| Crystal | Space group | Method | Formation energy from the elements [eV atom⁻¹] |
|---|---|---|---|
| RhPd3Bi8 | R-3 | r2SCAN+rVV10 | -0.19 |
| LuSc<sub>2</sub>P<sub>3</sub> | P-3m1, trigonal | r2SCAN | -1.72 |
| CaBiZnVO<sub>6</sub> | Ama2, orthorhombic | r2SCAN | -2.25 |
| CsBeVO<sub>4</sub> | F-43m, cubic | r2SCAN | -2.69 |
| EuHf3N5 | Cmcm | r2SCAN | -1.77 |
| Ga8SbAs7 | F-43m | r2SCAN | -0.41 |
| Ba<sub>8</sub>Ta<sub>16</sub>O<sub>24</sub>(PTeO<sub>3</sub>)(PO<sub>4</sub>)<sub>15</sub> | R3, rhombohedral | r2SCAN | -2.92 |
| LaZn<sub>3</sub>AlTi<sub>3</sub>O<sub>12</sub> | R-3, rhombohedral | r2SCAN | -2.87 |